First-principles data

1. Fe2(C2O4)(HPO4)2·4H2O (space group P21/c, No. 14): r2SCAN+U+rVV10 average Bader volume of Fe 7.6 Å^3, average Bader volume of H 1.7 Å^3, average Bader volume of C 4.6 Å^3, average Bader volume of P 2.8 Å^3, average Bader volume of O 15.8 Å^3
2. Zn2Mg2As3 (space group C2/m, No. 12): DFT-r2SCAN average Bader volume of Mg 6.6 Å^3, average Bader volume of Zn 14.6 Å^3, average Bader volume of As 31.4 Å^3
3. U2K5Cl12 (space group C2/m, No. 12): r2SCAN+U average Bader volume of K 21.7 Å^3, average Bader volume of U 19.4 Å^3, average Bader volume of Cl 32.0 Å^3
4. Cd4MnTe5 (space group I-4): r2SCAN+rVV10 average Bader volume of Cd 24.5 Å^3, average Bader volume of Mn 17.5 Å^3, average Bader volume of Te 44.6 Å^3
5. MoW2V (space group Immm, No. 71): DFT-r2SCAN average Bader volume of V 10.4 Å^3, average Bader volume of W 17.1 Å^3, average Bader volume of Mo 16.0 Å^3
6. 1T'-WTe2 (space group P21/m, No. 11): r2SCAN+rVV10 average Bader volume of W 16.0 Å^3, average Bader volume of Te 31.5 Å^3
7. K8Na3Tl13 (space group R-3m): DFT-r2SCAN average Bader volume of K 27.9 Å^3, average Bader volume of Na 11.2 Å^3, average Bader volume of Tl 44.6 Å^3
8. Hf11N12 (space group P-1): DFT-r2SCAN average Bader volume of Hf 11.0 Å^3, average Bader volume of N 12.8 Å^3
9. PaInTl2S4 (space group P2/m, No. 10): r2SCAN+rVV10 average Bader volume of Tl 31.1 Å^3, average Bader volume of In 25.6 Å^3, average Bader volume of Pa 19.4 Å^3, average Bader volume of S 28.2 Å^3
10. C6H10N3O11P2Tb (space group C2/c, No. 15): r2SCAN+rVV10 average Bader volume of Tb 13.2 Å^3, average Bader volume of C 7.7 Å^3, average Bader volume of P 3.5 Å^3, average Bader volume of O 16.2 Å^3, average Bader volume of N 9.1 Å^3, average Bader volume of H 5.0 Å^3
11. Ba3Ta4O12 (space group Im-3m): DFT-r2SCAN average Bader volume of Ba 20.5 Å^3, average Bader volume of Ta 9.6 Å^3, average Bader volume of O 13.4 Å^3
12. GaScY (space group Pnma, No. 62): DFT-r2SCAN average Bader volume of Y 19.2 Å^3, average Bader volume of Sc 15.2 Å^3, average Bader volume of Ga 37.5 Å^3
13. Co2ThGeC (space group Cmcm, No. 63): DFT-r2SCAN average Bader volume of Th 19.5 Å^3, average Bader volume of Co 12.5 Å^3, average Bader volume of Ge 16.8 Å^3, average Bader volume of C 11.9 Å^3
14. C12H11N3OS (space group P-1): r2SCAN+rVV10 average Bader volume of C 9.8 Å^3, average Bader volume of H 5.8 Å^3, average Bader volume of O 17.0 Å^3, average Bader volume of N 14.2 Å^3, average Bader volume of S 24.2 Å^3
15. spinel In2MgO4: DFT-r2SCAN average Bader volume of Mg 5.7 Å^3, average Bader volume of In 11.4 Å^3, average Bader volume of O 15.3 Å^3
16. Zn9Pd3Sr (space group C2/m, No. 12): DFT-r2SCAN average Bader volume of Sr 17.6 Å^3, average Bader volume of Pd 18.8 Å^3, average Bader volume of Zn 15.1 Å^3